According to PBE, SnGeSi2O8 (space group P1, triclinic) has a GeSiO4–SnSiO4 mixing energy (P21 endmembers as reference) of -0.692 meV per atom.